DFT results

Formula; Symmetry; Case; Theory; Remark; Result
hydroxylated α-Al2O3(0001) with a bridging OH density of 15.3 nm⁻²; -; "band of the O-H stretch of hydrogen-bonded OH bonded to two Al (the lower in wavenumber of 2 such; one mode per cell) at the reacting site after the step O-H* + Hf(OMe)4 → O-Hf(OMe)3* + MeOH, simulation cell of 1.4 nm²"; r2SCAN+rVV10; "not checked against measurements; the product may have lower forms"; infrared intensity (per cell, field normal to the surface) 280 km/mol
methylated amorphous SiO2 with 2.8 × 10¹⁴ Si-CH3/cm² and 1.4 × 10¹⁴ OH/cm² (SiOCH model); -; diethyl disulfide adsorbed, supercell area of 1.45 nm²; HSE06-D3(BJ)//r2SCAN+rVV10; "not checked against measurements; one patch of a glass that a learned potential made; the slab may have a lower form"; molecular adsorption energy (negative if bound) -0.88 eV
an isolated pair of neutral Tc and Ru atoms; -; lowest electronic state found, classical scattering by the repulsive part of the potential, Ru striking Tc at rest, by laboratory energy; scalar-relativistic r2SCAN; not checked against measurements; "nuclear stopping cross section (at 203 eV) 445 eV Å²; nuclear stopping cross section (at 610 eV) 908 eV Å²; nuclear stopping cross section (at 2032 eV) 1800 eV Å²; nuclear stopping cross section (at 6097 eV) 2910 eV Å²"
hydroxylated m-ZrO2(-111) surface (4.5 bridging OH/nm²); -; "tricarbonyl(trimethylenemethane)ruthenium adsorbed on a full inhibitor layer of butanethiol (bound by BuSH + OH* → C4H9S* + H2O; 3.0 per nm²), less one molecule per cell,, supercell area of 1.33 nm²"; transition-state theory on rev-vdW-DF2//r2SCAN+rVV10; "not checked against measurements; with estimated vibrations"; "Arrhenius activation energy of molecular desorption (250 °C) 0.78 eV; log10 of the rate constant of molecular desorption in s⁻¹ (150 °C) 8.7; log10 of the rate constant of molecular desorption in s⁻¹ (250 °C) 10.5; log10 of the rate constant of molecular desorption in s⁻¹ (350 °C) 11.7"
TiN(001)/amorphous Al2O3/TiN(001) with an excess of 5.2 O atoms nm⁻²; -; model's 29 Al atoms bonded to five O in the amorphous Al2O3 in a stack; PBEsol on r2SCAN geometries; "atoms' shifts narrowly missed their lab check; one small model of the interface; the stack has a lower, rebuilt form; the shift's zero is unsure by a few tenths of an eV; the frozen core made Al's shifts 12% off in test molecules"; "mean initial-state Al 2p binding-energy shift (relative to the mean line 3 to 5.5 Å from the metal in the amorphous Al2O3) -0.11 eV; lowest initial-state Al 2p binding-energy shift (relative to the mean line 3 to 5.5 Å from the metal in the amorphous Al2O3) -0.79 eV; highest initial-state Al 2p binding-energy shift (relative to the mean line 3 to 5.5 Å from the metal in the amorphous Al2O3) 0.84 eV"
Ta2C; P-3m1; Cu solute, rich limits from the elemental reference phases or the onset of spontaneous vacancy formation, neglecting secondary compound phases; DFT-r2SCAN; this method missed its lab check; "equilibrium activation energy of diffusion by Ta vacancies, from its most stable site (Ta-rich) 7.97 eV; equilibrium activation energy of diffusion by Ta vacancies, from its most stable site (C-rich) 6.87 eV"
e + OsBr4 → Br + OsBr3+ + 2e (dissociative ionization, gas phase); -; -; B2GP-PLYP-D3(BJ)//ωB97X-D3(BJ); "not checked against measurements; a ground state's spin is unsure"; thermochemical threshold energy at 0 K 11.03 eV
α-AlF3(01-12) with a single AlF3 ad-unit; -; ligand transfer F* + HBr → Br* + HF, which hands Br to the added Al atom (originally bonded to 5 F), cell area 1.92 nm²; r2SCAN+rVV10; -; "zero-point correction to the activation barrier (from the adsorbed state) -0.04 eV; zero-point correction to the transition-state energy (relative to the separated reactants) 0.00 eV; zero-point correction to the adsorption energy before reaction 0.04 eV; zero-point correction to the reaction energy (from the separated reactants to the separated products) 0.04 eV"
4H-SiC; -; Pt interstitial, lowest formation energy configuration for each q; DFT-HSE06; not checked against measurements; "change in formation energy at a hydrostatic volume change of -1.5% (charge 0) 479 meV; change in formation energy at a hydrostatic volume change of +1.5% (charge 0) -463 meV; change in formation energy at -2% biaxial strain in the (001) plane (charge 0) 1443 meV; change in formation energy at -1% strain under uniaxial stress along [100] in the most favourable orientation (charge 0) 192 meV; change in formation energy at +1% strain under uniaxial stress along [100] in the most favourable orientation (charge 0) -354 meV"
Si0.5Ge0.5(100)-(2×1), with one H on each dimer atom; -; etch step (*Si)2(*SiH)GeH + HF(g) → (*Si)(*SiH)GeHF + *SiH (HF breaking the Ge-Si back bond), four-coordinate germanium site, initial bond distances 1.54 Å to hydrogen and 2.40, 2.41 and 2.44 Å to silicon, 1.22 nm² cell; ωB97M-V//r2SCAN+rVV10 with a CCSD(T) cluster correction; "not checked against measurements; one random arrangement of the alloy"; "adsorption energy before reaction (negative if bound) -0.18 eV; reaction energy (from the separated reactants to the product) 0.44 eV"
Ni(tmeda)Cl2 adsorbed on Ni/Si-terminated NiSi(111) precovered with 2.6 H per nm²; -; 1.54 nm² cell, tmeda: tetramethylethylenediamine; RPBE//rev-vdW-DF2; "the same calculation in rev-vdW-DF2 missed its lab check on clean surfaces; an adsorbed state may be short-lived; may be bound too weakly, as this method favours another spin"; adsorption energy (negative if bound) -0.07 eV
scission of surface-bound CHC(C)C into surface-bound CHCC and a carbon adatom on Ru(10-15); -; -; r2SCAN+rVV10//rev-vdW-DF2; the same calculation in rev-vdW-DF2 missed its lab check; activation barrier from the adsorbed reactant 0.68 eV
e + RhOCl → O + RhCl+ + 2e (dissociative ionization, gas phase); -; -; r2SCAN-D4//ωB97X-D3(BJ); not checked against measurements; thermochemical threshold energy at 0 K 13.09 eV
amorphous indium gallium zinc oxide with an atomic ratio of In:Ga:Zn = 3:2:1; -; "Ga atom (bonded to 4 O; 3.25 Å from the defect) at interstitial H (charge -1; as H on metal; nearest metals In at 1.7 Å, Zn at 2.8 Å, In at 3.1 Å, Ga at 3.2 Å and Ga at 3.2 Å)"; HSE06 on r2SCAN geometries; "such values missed their lab check; a learned potential made the glass; usually not the lowest form at this charge"; quadrupole coupling C_Q of ⁷¹Ga -10.4 MHz
H-terminated Si(110) (one H per top Si atom) with 9.6 H per nm² replaced by F; -; removal of one surface atom as SiF(g), cell area 1.25 nm²; HSE06//r2SCAN+rVV10; "not checked against measurements; an upper bound"; removal energy (at the easiest site found, with any ligands taken from the surface) 5.06 eV
a rearranged form of bare monoclinic HfO2(001), after adsorbing 8.5 HBr per nm²; -; 1.05 nm² cell; r2SCAN+rVV10; "a rebuilt layer, which a real surface needn't reach; from a provisional projection"; "mean ICOHP of the intact back bonds to O before the modification (lifted surface Hf bonded to 5 Br of the added atoms) -7.50 eV; mean ICOHP of the intact back bonds to O after the modification (lifted surface Hf bonded to 5 Br of the added atoms) -4.18 eV"
electron-impact cracking of HN3 gas to N2⁺ + NH + 2e⁻; -; parent molecule: hydrazoic acid; CCSD(T)//ωB97X-D3(BJ); -; thermochemical threshold energy at 0 K 16.09 eV
N-doped amorphous In-Zn-O (one N_O, In:Zn = 1:2); -; at the oxygen position bound to zinc at 1.92, 1.99 and 2.06 Å and to indium at 2.28 Å before defect formation; DFT-r2SCAN; "a learned potential made the glass; not checked against measurements, and a related check on crystals missed; one site in one model"; transition level above valence band (+1/-1) 0.89 eV
LuPtAl; Pnma; r2SCAN structure, axes b < a < c; PBEsol + Boltzmann transport with a constant relaxation time; "the same calculation in r2SCAN missed its lab check on Hall coefficients for a constant mean free path; the mean Hall coefficient's sign depends on the scattering that is assumed"; "ordinary weak-field Hall coefficient at 295 K (negative if electron-like) (field along a) 3.29 ×10⁻¹⁰ m³/C; ordinary weak-field Hall coefficient at 295 K (negative if electron-like) (field along b) 3.86 ×10⁻¹⁰ m³/C; ordinary weak-field Hall coefficient at 295 K (negative if electron-like) (field along c) 3.81 ×10⁻¹⁰ m³/C; ordinary weak-field Hall coefficient at 295 K (negative if electron-like) (averaged over directions) 3.65 ×10⁻¹⁰ m³/C"
a shorted capacitor of wurtzite GaN (0001) between Hf(0001) electrodes; -; 8 cation planes thick, hcp Hf strained to fit the film, single domain; RPBE on r2SCAN+rVV10 geometries; "the same calculation in r2SCAN+rVV10 missed its lab check; an interface reacted; includes any change in the interface's bonding"; change in the electron barrier on polarization switching (pointing away from the electrode minus toward it) -1.16 eV
reaction MoF6* + Si* → MoF5* + SiF* on Si-terminated tetragonal MoSi2(112) precovered with 16.9 Si per nm²; -; A = 1.24 nm²; optB88-vdW//rev-vdW-DF2; "the same calculation in rev-vdW-DF2 missed its lab check on clean surfaces' barriers; the layer rearranges into a lower form than its reference; the surface itself rearranges; the layer has a lower arrangement that the search missed; the path may rise further; only an estimate, as no saddle converged"; activation barrier from the separately adsorbed reactants 1.49 eV
amorphous Si3N4 with 4.3 × 10¹⁴ F/cm² and 4.3 × 10¹⁴ NH/cm²; -; "etch step (*N)2SiF2 + CF4(g) → (*N)SiF3 + *N(CF3) (CF4 breaking the Si-N back bond; once the site has reacted with 1 HF), Si site with initial bond lengths Si-F 1.58, 1.58 Å and Si-N 1.72, 1.74 Å, breaking the 1.72 Å bond, 1.16 nm² cell"; rev-vdW-DF2//r2SCAN+rVV10; "not checked against measurements; its edge-sharing tetrahedra may be unusually reactive; one patch of a glass that a learned potential made; one site of one small amorphous model; the surface is metastable, as it has a lower form"; reaction energy (from the separated reactants to the product) -0.77 eV
gaseous BCl(OH2)⁺; -; doublet, cation of: aquachloroboron; ωB97X-D3(BJ); -; "B-Cl distance 1.670 Å; B-O distance 1.465 Å; Cl-B-O angle 119 degrees"
e + WCl2Br → Br + WCl2+ + 2e (dissociative ionization, gas phase); -; -; B2GP-PLYP-D3(BJ)//ωB97X-D3(BJ); not checked against measurements; thermochemical threshold energy at 0 K 11.83 eV
gas-phase silylation Co(tmeda)Cl2 + Si2H6 → Co(tmeda)(SiH3)Cl + SiH3Cl; -; tmeda: tetramethylethylenediamine; ωB97X-D3(BJ); -; "reaction entropy at 298 K and 1 bar 9.1 J/(mol K); zero-point contribution to the reaction enthalpy -0.4 kJ/mol"
SiBr3 adsorbed on the Si-terminated C54 TiSi2(111) surface; -; -; optB88-vdW//rev-vdW-DF2; the same calculation in rev-vdW-DF2 missed its lab check; formation energy (against HBr(g), SiH4(g) and H2(g)) -3.46 eV
isolated neutral Ca–Mn atom pair; -; lowest state found, E(AB) − E(A) − E(B); scalar-relativistic CCSD(T); not checked against measurements; "interaction energy (0.6 Å apart) 536.6 eV; interaction energy (0.7 Å apart) 292.3 eV; interaction energy (0.8 Å apart) 170.1 eV; interaction energy (0.9 Å apart) 106.2 eV; interaction energy (1 Å apart) 67.85 eV; interaction energy (1.1 Å apart) 43.97 eV"
adsorbed atomic O on (111)-oriented iridium precovered with 1.2 × 10¹⁴ EtCp ligands/cm²; -; A = 1.61 nm²; r2SCAN+rVV10//rev-vdW-DF2; the same calculation in rev-vdW-DF2 missed its lab check on clean surfaces; formation energy (against H2O(g) and H2(g)) 0.45 eV
Co3B; Pnma; -; rev-vdW-DF2; -; "highest phonon frequency, without LO-TO splitting 625 cm-1; zero-point energy 0.053 eV/atom; vibrational entropy at 298 K per mole of formula units 90.2 J/(mol K)"
aqueous oxidation of the Si-H bond of Si(SiH3)(CH3)(OH)-H (a cluster model of silicon with carbon) by HO2⁻; -; microsolvated by 3 additional H2O, c(etchant) = 1 mol/L, oxidation in multiple steps; PBE0-D3(BJ)/SMD//B3LYP-D4; this method missed its lab check; "Gibbs energy of the reactant complex relative to the separated reactants (25 °C) -9.3 kJ/mol; Gibbs energy of the intermediate relative to the separated reactants (adduct, 25 °C) 18.9 kJ/mol; Gibbs energy of the second transition state relative to the separated reactants (H-O forms, Si-H breaks, O-O breaks and H transfer, 25 °C) 50.3 kJ/mol; Gibbs energy of the product complex relative to the separated reactants (25 °C) -437.0 kJ/mol"
the Si-terminated fluorite CoSi2(111) / one sheet of h-BN / Si-terminated fluorite CoSi2(111) junction; -; listed from the bottom up, matched at 4:9:4 surface cells, close-packed rows parallel, the two leads twinned, taking the sheet's zigzag rows; PBEsol + Landauer transport; "the same calculation in r2SCAN missed its lab check on sharp joins of pure metals; an idealized interface"; "specific resistance 28.8 fΩ m²; mean electron reflection probability 96.0 %; Landauer conductance per area 0.03329 ×10¹⁵ S/m²"
amorphous In-Ga-O with In:Ga = 3:1; -; O atom (bonded to 2 In and 1 Ga at 1.90 to 2.05 Å), sample 1, generated by quenching, no defect introduced; LAK on r2SCAN geometries; "such values missed their lab check; a learned potential made the glass"; quadrupole coupling C_Q of ¹⁷O 5.51 MHz